Q: What does HSE give for the Pt_{i} defect in 4H-SiC (4H, neutral charge state) (remark: from a small supercell, whose images affect the defect strongly)?
A: The smallest eigenvalue of the on-site force-constant matrix of Pt is 13.6 eV/Å², the on-site IFC of Pt (intermediate axis) is 32.6 eV/Å² and the on-site force constant of Pt along the stiffest direction is 51.2 eV/Å².